At the DFT (r2SCAN) level, MgBeSi2N4 (Pc) shows a density of 3.18 g/cm³ and a cohesive energy of 5.56 eV/atom.
According to DFT (r2SCAN), CsCuHgTe2 (I-4m2) has a density of 6.66 g/cm³ and a cohesive energy of 2.39 eV/atom.
At the r2SCAN+rVV10 level, KAuH2 (I4/mcm) shows a density of 6.08 g/cm³, an energy above competing phases of -42 meV/atom and a cohesive energy of 2.64 eV/atom.
At the DFT-PBE level, orthorhombic Ta3N5 shows a density of 9.79 g/cm³, an energy above competing phases of -84 meV/atom and a cohesive energy of 7.39 eV/atom. In the lab, it shows a density of 9.85 g/cm³.
At the DFT-PBE level, Pd2ZrIn (Fm-3m) shows a density of 9.56 g/cm³, an energy above competing phases of -34 meV/atom, a cohesive energy of 4.68 eV/atom and a states at Fermi level of 0.71 per eV per atom.
According to DFT (r2SCAN), Na2Pd2Sn (R-3m) has a density of 6.15 g/cm³, an energy above competing phases of 49 meV/atom, a cohesive energy of 3.06 eV/atom and a states at Fermi level of 0.43 per eV per atom.
According to DFT (r2SCAN), NbBi (P4/nmm) has a density of 9.98 g/cm³, a cohesive energy of 4.40 eV/atom and a states at Fermi level of 0.53 per eV per atom.
At the DFT (r2SCAN) level, Fe2UO6 (P-31c) shows a density of 7.18 g/cm³, an energy above competing phases of 123 meV/atom and a cohesive energy of 5.79 eV/atom.